PBEsol on r2SCAN geometries run on added Ge atom in a-Ru80P20, optimized from starting points in the largest free-volume pockets, avg. over sites (remark: not checked against measurements; a learned potential made the glass; other atoms move most in some hops) finished: solution energy at the saddle point of the lowest-barrier hop, relative to bulk Ge = 1.16 eV
RPBE on r2SCAN geometries run on an extra Au atom in amorphous W50Si20N30, relaxed from the largest voids, mean over sites (remark: the same calculation in r2SCAN missed its lab check; a learned potential made the glass; an estimate, as the glass settled further at some sites; single hops understate the barrier to diffusion) finished: solution energy at the saddle point of the lowest-barrier hop, relative to bulk Au = 3.02 eV